Simulation summary

Calculations on a pair made of tin on a lattice site and a nitrogen interstitial in Si (lowest formation energy configuration for each q) with HSE06 hybrid DFT yield a lowest principal value of the force dipole tensor at defect charge q = 0 (positive when it dilates the crystal) of -1.5 eV, a P_2 (q = 0), elastic dipole tensor eigenvalue with P_1 ≤ P_2 ≤ P_3 (positive for expansion) of 11.3 eV and a highest principal component of the elastic dipole tensor, P_max (charge state 0, positive for expansion of the host) of 20.0 eV.